Computed values

Crystal, Case, Method, Remark, Harmonic wavenumber [cm-1], Harmonic wavenumber with D in place of H [cm-1]
"SiO2(101) (α-cristobalite, 4.9 single silanols/nm²)", "band of the symmetric Hf-N stretch of N bonded to two C and Hf (mixed with the rock of CH3 bonded to N; symmetric N-C stretch of CH3 bonded to N; one mode per cell) at the reacting site after the step La-O-H* + Hf(NMe2)4 → La-O-Hf(NMe2)3* + HNMe2 (earlier: LaCp3 binds at O-H and loses Cp as CpH, then H2O replaces the grafted group's Cp with OH, releasing CpH (twice)), cell area 1.6 nm²", r²SCAN+rVV10, "such values missed their lab check in r2SCAN+rVV10; other bonds also changed, which the equation doesn't show; the product may have lower forms", 534, 472